Simulation summary

Task: estimate the r²SCAN+rVV10 result for an F atom (in a molecule with no bond to the surface; bonded to Cl; accepting an H bond from O; one of 2 alike) of intact adsorbed ClF3 on a-InGaZnO4 functionalized with OH at 6.9 groups/nm² (adsorbate coverage of 0.86 per nm²) (remark: one small patch, and a learned potential made the glass; the surface is metastable, as it has a lower form; at best metastable, as a reacted form is lower).
Answer: r(F-Cl) 1.75 Å, accepted H-bond length (H···acceptor, O donor) 2.02 Å and vertical offset Δz from the highest non-H atom of the pre-adsorption surface 0.7 Å